First-principles data

## isolated neutral Y–Hg atom pair, lowest-energy electronic solution found
scalar-relativistic r2SCAN results
energy of the next electron configuration found above the lowest at 1 Å separation: 0.19 eV
energy of the next electron configuration found above the lowest at 1.1 Å separation: 0.06 eV
energy of the next electron configuration found above the lowest at 1.2 Å separation: 0.07 eV
energy of the next electron configuration found above the lowest at 1.3 Å separation: 0.10 eV
energy of the next electron configuration found above the lowest at 1.4 Å separation: 0.19 eV
energy of the next electron configuration found above the lowest at 1.5 Å separation: 0.31 eV

## isolated neutral B–Hf atom pair, lowest-energy electronic solution found
scalar-relativistic r2SCAN results
energy of the next electron configuration found above the lowest at 0.15 Å separation: 0.95 eV
energy of the next electron configuration found above the lowest at 0.2 Å separation: 0.92 eV
energy of the next electron configuration found above the lowest at 0.25 Å separation: 0.63 eV
energy of the next electron configuration found above the lowest at 0.3 Å separation: 0.06 eV
energy of the next electron configuration found above the lowest at 0.35 Å separation: 0.96 eV
energy of the next electron configuration found above the lowest at 0.7 Å separation: 0.65 eV

## isolated neutral Rh–W atom pair, lowest-energy electronic solution found
scalar-relativistic r2SCAN results
energy of the next electron configuration found above the lowest at 1.5 Å separation: 0.84 eV
energy of the next electron configuration found above the lowest at 1.6 Å separation: 0.87 eV
energy of the next electron configuration found above the lowest at 1.8 Å separation: 0.75 eV
energy of the next electron configuration found above the lowest at 2 Å separation: 0.28 eV

## isolated neutral Pd–Lu atom pair, lowest-energy electronic solution found
scalar-relativistic r2SCAN results
energy of the next electron configuration found above the lowest at 0.9 Å separation: 0.11 eV
energy of the next electron configuration found above the lowest at 1 Å separation: 0.14 eV
energy of the next electron configuration found above the lowest at 1.1 Å separation: 0.38 eV
energy of the next electron configuration found above the lowest at 1.2 Å separation: 0.28 eV
energy of the next electron configuration found above the lowest at 1.3 Å separation: 0.07 eV
energy of the next electron configuration found above the lowest at 1.4 Å separation: 0.15 eV